Calculated properties

reaction Ru(CH2CHCH2)2(cod)* → Ru(CH2CHCH2)2* + cod* on Ru(0001) precovered with 7.5 O per nm², 1.59 nm² cell, cod: 1,5-cyclooctadiene by rev-vdW-DF2 → Ru-C distance in the transition state (breaking bond) 2.64 Å, magnitude of the transition state's imaginary frequency (rigid slab) 20 cm-1, net Bader charge on the adsorbate in the transition state 0.55 e, zero-point correction to the forward barrier -0.05 eV